Calculated properties

| formula | symmetry | case | theory | result | experimental value |
|---|---|---|---|---|---|
| RbKMg2H6 | P4/mmm | Cs substituting for K, 1 in 4 | r2SCAN | a-axis length 4.081 Å; unit-cell edge length c 8.158 Å; avg. dopant–NN distance (12 neighbors) 2.930 Å; change in cell volume per atom 2.551 % | - |
| RhNiP | No. 157 | substitutional As impurity at the P site (3-fold site), substitution level 1/9 | r2SCAN | a-axis length 5.962 Å; unit-cell edge length c 3.500 Å; avg. dopant–NN distance (3 neighbors) 2.290 Å; change in cell volume per atom 1.203 % | - |
| CaAl2B2O7 | No. 155 | substitutional Ga impurity at the Al site, substitution level 1/8 | HSE06 | a-axis length 4.810 Å; unit-cell edge length c 23.75 Å; avg. dopant–NN distance (4 neighbors) 1.827 Å; change in cell volume per atom 0.651 % | - |
| Ca5In2 | No. 15 | - | r2SCAN | a-axis length 10.77 Å; b 16.11 Å; unit-cell edge length c 7.241 Å | - |
| Mo2Si5C7 | No. 160 | substitutional P impurity at the Si site (site 4 of 5), doped with 5% phosphorus | r2SCAN | a-axis length 3.090 Å; unit-cell edge length c 55.77 Å; avg. dopant–NN distance (4 neighbors) 1.834 Å; change in cell volume per atom -0.358 % | - |
| Ti2Rh | I4/mmm | - | r2SCAN | a-axis length 3.050 Å; unit-cell edge length c 9.806 Å | a = 3.078, c = 9.882 Å (MoSi2 type) |
| La5Ag2Sn | I4/mcm | - | r2SCAN | a-axis length 8.566 Å; unit-cell edge length c 13.66 Å | - |
| Pt3Cu4 | No. 146 | - | r2SCAN | a-axis length 7.018 Å; unit-cell edge length c 6.564 Å | - |
| NiTa2O6 | P42/mnm | Cr substituting for Ni, 1 in 4 | PBEsol | a-axis length 4.726 Å; unit-cell edge length c 8.990 Å; avg. dopant–NN distance (6 neighbors) 2.002 Å; change in cell volume per atom -0.138 % | - |
| ordered In0.25Ga0.75Se | No. 186 | substitutional Si impurity at the Ga site (site 3 of 3), substitution level 1/18 | r2SCAN+D3(BJ) | a-axis length 3.819 Å; unit-cell edge length c 32.48 Å; avg. dopant–NN distance (4 neighbors) 2.375 Å; change in cell volume per atom -0.383 % | - |
| Zr5ZnSn3 | No. 193 | substitutional Hg impurity at the Zn site, substitution level 1/4 | r2SCAN | a-axis length 8.696 Å; unit-cell edge length c 5.917 Å; avg. dopant–NN distance (8 neighbors) 2.876 Å; change in cell volume per atom 0.948 % | - |
| MgAu2O4 | C2/c | - | r2SCAN | a-axis length 8.057 Å; b 10.21 Å; unit-cell edge length c 5.697 Å | - |